Computed values

SOGGA11-X predicts that Tl4CdHgSi2Se8 (space group P-42m) has a calculated bandgap energy of 2.9 eV.

r2SCAN+rVV10 predicts that HMnOI (space group Pmc2₁) (-3% biaxial strain in the (010) plane) has a maximum atom-resolved spin moment of 4.510 μB.

TPSS gives TaRu3 (space group I4/mmm) a cell volume per atom of 15 A^3/atom.

r2SCAN predicts that LaLuNi₄Ga₂ (space group P-6m2) has a calculated bandgap energy of 0.0 eV.